Computed values

| Compound | Symmetry | Case | Method | Number of surviving Al vacancies | Number of surviving Sb vacancies | Number of displaced atoms remaining (interstitial, off-site or antisite) | Number of same-species replacements | Final PKA displacement [Å] |
|---|---|---|---|---|---|---|---|---|
| Al1 Sb1 | F-43m, no. 216 | Sb recoil, 144-atom simulation box at 0 K, one trajectory at recoil energy 14.3 eV, 4 bonded Al neighbours, knock-on along [1 0.08 0.09] at 55° to the direction towards one of them, Al atom 4.9 Å forward along the recoil axis and 1.6 Å off it | r²SCAN molecular dynamics | 0.00 | 1 | 3 | 0.00 | 5.1 |